the aqueous oxidation of the Si-Si bond of SiH2-Si on an edge of a ten-atom cage cut from silicon and capped with H, as on a (100) face (a cluster model of silicon) by H2O2 with HF, 3 further explicit waters, etchant at 1 mol/L, its parts already together, one-step oxidation | B3LYP-D4/C-PCM (remark: this method missed its lab check) | Gibbs energy rise at 25 °C (between the two points that set ωB97M-V's barrier) 125.1 kJ/mol
the aqueous cleavage of the Si-F bond of Si(OH)3-F by water, 6 further explicit waters, in pure water, associative path | B3LYP-D4/C-PCM (remark: this method missed its lab check) | Gibbs energy rise at 25 °C (between the two points that set ωB97M-V's barrier) 52.2 kJ/mol
the aqueous cleavage of the Si-O bond of SiF-O at a corner of the cube Si8O12, whose other corners bear H (a cluster model of SiO2) by H3PO4, 3 further explicit waters, etchant at 1 mol/L, associative path | B3LYP-D4/C-PCM (remark: this method missed its lab check) | Gibbs energy rise at 25 °C (between the two points that set ωB97M-V's barrier) 62.5 kJ/mol
H2C2O4-mediated scission of the Al–N bond of the AlN cluster model Al(OH)<sub>2</sub>(H<sub>2</sub>O)-NHAl(OH)<sub>2</sub>(H<sub>2</sub>O) in water, 3 additional explicit waters, etchant concentration 1 mol/L, via initial coordination of the entering group to the metal | B3LYP-D4/C-PCM (remark: this method missed its lab check; the metal has fewer neighbors than in many solids, so may react far more easily than its film; the metal may hold too few waters; ωB97M-V's barriers on metals are below measured ones; forms with a further bridge, which can be much lower, were left out) | Gibbs energy rise at 25 °C (between the two points that set ωB97M-V's barrier) 85.4 kJ/mol
OH⁻ attack on Si(SiH<sub>3</sub>)<sub>3</sub>–Br (molecular model of silicon after a halogen etch) in water with rupture of the Si–Br bond, cluster-continuum, 1 added explicit waters, etchant at 1 M, direct pathway without adduct intermediate | B3LYP-D4/C-PCM (remark: this method missed its lab check; rough, as its top isn't a saddle; with so few waters the barrier may be far off) | Gibbs energy rise at 25 °C (between the two points that set ωB97M-V's barrier) 34.0 kJ/mol
the aqueous cleavage of the Ge-Ge bond of Ge(OH)3-GeH3 (a cluster model of germanium) by NH2O⁻, 3 further explicit waters, etchant at 1 mol/L, associative path | B3LYP-D4/C-PCM (remark: this method missed its lab check; ωB97M-V's barriers for Ge and SiGe are far above those from measured etch rates) | Gibbs energy rise at 25 °C (between the two points that set ωB97M-V's barrier) 99.1 kJ/mol
the aqueous cleavage of the Si-O bond of SiF3-OZr(OH)3 (a cluster model of a silicate of Zr) by H3PO4, 3 further explicit waters, etchant at 1 mol/L, associative path | B3LYP-D4/C-PCM (remark: this method missed its lab check; rough, as its top isn't a saddle; the metal has fewer neighbors than in many solids, so may react far more easily than its film; the metal may hold too few waters; forms with a further bridge, which can be much lower, were left out) | Gibbs energy rise at 25 °C (between the two points that set ωB97M-V's barrier) 64.7 kJ/mol
Si–N bond-breaking reaction between HF<sub>2</sub>⁻ and a cluster mimicking silicon nitride (Si(OH)<sub>3</sub>-NHSiH<sub>3</sub>) under aqueous conditions, extra explicit waters: 2, etchant: 1 M, mechanism: associative | B3LYP-D4/C-PCM (remark: this method missed its lab check; ωB97M-V's Si-N barriers are far below those from measured etch rates) | Gibbs energy rise at 25 °C (between the two points that set ωB97M-V's barrier) 59.7 kJ/mol
wet chemical oxidation of the Ge-Si bond in SiGe (cluster model GeH<sub>2</sub>(SiH<sub>3</sub>)-SiH<sub>3</sub>) by HO<sub>2</sub>⁻ in water, multistep oxidation in 1 M etchant with 4 extra explicit solvent waters | B3LYP-D4/C-PCM (remark: this method missed its lab check; ωB97M-V's barriers for Ge and SiGe are far above those from measured etch rates) | Gibbs energy rise at 25 °C (between the two points that set ωB97M-V's barrier) 61.7 kJ/mol
HF<sub>2</sub>⁻-induced Si–C bond scission in Si(OH)<sub>3</sub>–CH<sub>3</sub> (low-k OSG cluster model) in aqueous solution, extra explicit waters: 2, etchant: 1 M, mechanism: associative | B3LYP-D4/C-PCM (remark: this method missed its lab check) | Gibbs energy rise at 25 °C (between the two points that set ωB97M-V's barrier) 178.4 kJ/mol
aqueous H<sub>2</sub>O<sub>2</sub> oxidation, with HF participating, of the Ge–Si bond in a cluster mimicking SiGe (Ge(SiH<sub>3</sub>)<sub>2</sub>(OH)-SiH<sub>3</sub>), stepwise oxidation mechanism, with 3 additional explicit waters, etchant as a preformed complex at 1 M | B3LYP-D4/C-PCM (remark: this method missed its lab check; ωB97M-V's barriers for Ge and SiGe are far above those from measured etch rates) | Gibbs energy rise at 25 °C (between the two points that set ωB97M-V's barrier) 61.9 kJ/mol
the aqueous oxidation of the Si-Ge bond of Si(OH)3-GeH3 (a cluster model of SiGe) by H2O2 with HCl, 3 further explicit waters, etchant at 1 mol/L, its parts already together, multistep oxidation | B3LYP-D4/C-PCM (remark: this method missed its lab check; ωB97M-V's barriers for Ge and SiGe are far above those from measured etch rates) | Gibbs energy rise at 25 °C (between the two points that set ωB97M-V's barrier) 73.0 kJ/mol
oxidation of the Si–Si bond in the silicon cluster model Si(SiH<sub>3</sub>)F<sub>2</sub>-SiH<sub>3</sub> by HO<sub>2</sub>⁻ in aqueous solution, multistep oxidation in 1 M etchant with 2 extra explicit solvent waters | B3LYP-D4/C-PCM (remark: this method missed its lab check) | Gibbs energy rise at 25 °C (between the two points that set ωB97M-V's barrier) 16.3 kJ/mol
the aqueous cleavage of the Ge-O bond of GeH(SiH3)2-OH (a cluster model of SiGe) by H3PO4, 3 further explicit waters, etchant at 1 mol/L, associative path | B3LYP-D4/C-PCM (remark: this method missed its lab check) | Gibbs energy rise at 25 °C (between the two points that set ωB97M-V's barrier) 42.2 kJ/mol
Ge-O bond breaking by HF(aq) in GeO modeled as a Ge(OH)-OGeOH cluster, extra explicit waters: 3, etchant: 1 M, mechanism: associative | B3LYP-D4/C-PCM (remark: this method missed its lab check; rough, as its top isn't a saddle) | Gibbs energy rise at 25 °C (between the two points that set ωB97M-V's barrier) 18.3 kJ/mol
aqueous cleavage of the Si-O bond of Si-OH at a bridgehead of the cage Si(OSiH2O)3SiH (a cluster model of SiO2) by water, in neat water with 3 additional explicit waters, associative route | B3LYP-D4/C-PCM (remark: this method missed its lab check) | Gibbs energy rise at 25 °C (between the two points that set ωB97M-V's barrier) 89.7 kJ/mol
aqueous silicon–hydrogen bond oxidation in the Si(SiH<sub>3</sub>)<sub>3</sub>–H cluster model of Si with HOCl as the oxidizer, one-step oxidation, [etchant] = 1 M, 3 extra explicit H2O | B3LYP-D4/C-PCM (remark: this method missed its lab check; only the oxidant's O transfer was searched, and its Cl transfer may be much faster) | Gibbs energy rise at 25 °C (between the two points that set ωB97M-V's barrier) 114.8 kJ/mol
splitting of GeH(OH)<sub>2</sub>-SiH<sub>3</sub> (model cluster for SiGe) at its Ge–Si bond by the OH⁻ anion together with the N(CH<sub>3</sub>)<sub>4</sub>⁺ cation in aqueous medium, 3 more waters included explicitly, 1 mol dm⁻³ etchant with its components already associated, proceeds associatively | B3LYP-D4/C-PCM (remark: this method missed its lab check; ωB97M-V's barriers for Ge and SiGe are far above those from measured etch rates) | Gibbs energy rise at 25 °C (between the two points that set ωB97M-V's barrier) 77.8 kJ/mol
cleavage of the Si-N bond in Si(OH)3-NHSi(OH)3 (Si3N4 cluster model) by aqueous HF in the presence of HCl, 3 extra explicit H2O, [preassociated etchant] = 1 M, associative mechanism | B3LYP-D4/C-PCM (remark: this method missed its lab check; ωB97M-V's Si-N barriers are far below those from measured etch rates) | Gibbs energy rise at 25 °C (between the two points that set ωB97M-V's barrier) 12.7 kJ/mol
hydrolytic cleavage of the silicon–carbon bond of the low-k organosilicate model compound Si(OH)<sub>3</sub>-CH<sub>3</sub> by H<sub>3</sub>O⁺ in aqueous acid, no additional explicit H2O molecules, 1 mol/L etchant, direct route without an adduct | B3LYP-D4/C-PCM (remark: this method missed its lab check; a structure keeps a stray imaginary mode; with so few waters the barrier may be far off) | Gibbs energy rise at 25 °C (between the two points that set ωB97M-V's barrier) 135.9 kJ/mol
aqueous cleavage of the Ga-O bond of Ga(OH)2(H2O)-OZn(OH)(H2O)2 (a cluster model of an oxide of In, Ga, Zn or Sn, such as IGZO or ITO) by HF with H3O⁺, 3 additional explicit water molecules, 1 M preassociated etchant, incoming ligand binds to the metal first | B3LYP-D4/C-PCM (remark: this method missed its lab check; the metal has fewer neighbors than in many solids, so may react far more easily than its film; the metal may hold too few waters; ωB97M-V's barriers on metals are below measured ones; forms with a further bridge, which can be much lower, were left out) | Gibbs energy rise at 25 °C (between the two points that set ωB97M-V's barrier) 50.6 kJ/mol
aqueous cleavage of the Si-Si bond of Si(OH)3-SiH2PH2 (a cluster model of phosphorus-doped silicon) by water, in neat water with 3 additional explicit waters, associative route | B3LYP-D4/C-PCM (remark: this method missed its lab check) | Gibbs energy rise at 25 °C (between the two points that set ωB97M-V's barrier) 104.6 kJ/mol
Si-N cleavage reaction in the SiN_x wet etch by aqueous H<sub>3</sub>PO<sub>4</sub> (model cluster SiF<sub>3</sub>-NHSiH<sub>3</sub>), extra explicit waters: 4, etchant: 1 M, mechanism: associative | B3LYP-D4/C-PCM (remark: this method missed its lab check; another path, with a much lower barrier, may be taken instead; ωB97M-V's Si-N barriers are far below those from measured etch rates) | Gibbs energy rise at 25 °C (between the two points that set ωB97M-V's barrier) 48.6 kJ/mol
aqueous In(OH)<sub>2</sub>(H<sub>2</sub>O)-AsH<sub>2</sub> + OH⁻ reaction (In–As cleavage, InAs cluster model), 1 M etchant, no further explicit water, hydrolysis | B3LYP-D4/C-PCM (remark: this method missed its lab check; the metal has fewer neighbors than in many solids, so may react far more easily than its film; the metal may hold too few waters; with so few waters the barrier may be far off; ωB97M-V's barriers on metals are below measured ones) | Gibbs energy rise at 25 °C (between the two points that set ωB97M-V's barrier) 126.0 kJ/mol